Computed values

formula & symmetry & theory & result \\
\hline
La2 O6 Sc1 Ti1 & #87 & PBE & cell length a 5.628 Å; length of lattice vector c 8.147 Å; crystal density 6.006 g/cc; average distance from each atom to its closest neighbor 2.117 Å \\
LiAuSb & P4/nmm & r²SCAN & cell length a 4.668 Å; length of lattice vector c 6.162 Å; crystal density 8.054 g/cc; average distance from each atom to its closest neighbor 2.789 Å; smallest first-neighbour distance of lithium 2.821 Å; distance from Li to its farthest first-shell neighbor 3.301 Å \\